Computed values

LuTc2 Laves phase was studied in r²SCAN, where its unscreened free-carrier plasma energy ħω_p equals 4.27 eV, its lowest bulk plasmon energy equals 10.26 eV, its −ε′/ε″ (633 nm) equals 0.32, its fraction of incident sunlight absorbed by an opaque specimen equals 33 %, its light transmittance τ_v of a 10 nm layer equals 16 % and its spectral width of the hyperbolic regime equals 0.00 eV.
Within r²SCAN, AgPtTeO6 [C2/c] is found to have an electron mass 27° off the [101] direction of 0.78 m0, an electron effective mass m_e* along the b direction of 1.7 m0 and an electron mass 5° off the [10−1] direction of 7.5 m0.
NbNi2TeSe2 [P2_1/m] was studied in r2SCAN+rVV10, where its average volume per atom equals 20.1 Å3/atom.
Zr5RhSb3 [P6_3/mcm] was studied in r²SCAN, where its number of 4d electrons per zirconium atom in filled states equals 3.2, its normalized first moment of the occupied Zr 4d projected density of states about E_F equals -2.16 eV, its number of 4d electrons per rhodium atom in filled states equals 8.3, its normalized first moment of the occupied Rh 4d projected density of states about E_F equals -2.82 eV, its number of 5s electrons per antimony atom in filled states equals 1.5 and its normalized first moment of the occupied Sb 5s projected density of states about E_F equals -10.29 eV.
Within r²SCAN, U2Fe3Si5 [Ibam] is found to have an average volume per atom of 15.0 Å3/atom.
Pd2HfF8 [C2/m] was studied in r²SCAN, where its stiffness matrix element C44 equals 15.0 GPa, its stiffness matrix element C55 equals 9.7 GPa, its stiffness matrix element C66 equals 11.4 GPa, its stiffness matrix element C15 equals -22.0 GPa, its stiffness matrix element C25 equals -0.8 GPa and its stiffness matrix element C35 equals -16.0 GPa.
Within r2SCAN+rVV10, C6H2O2F4 [P2_1/c] is found to have a stiffness matrix element C11 of 37.9 GPa, a stiffness matrix element C12 of 15.2 GPa, a stiffness matrix element C13 of 25.8 GPa, a stiffness matrix element C22 of 19.9 GPa, a stiffness matrix element C23 of 15.9 GPa and a stiffness matrix element C33 of 27.5 GPa.
Within r2SCAN+SOC, CuGaP2Cl4 [Ccce] is found to have a r2SCAN E_g w/ SOC of 3.17 eV.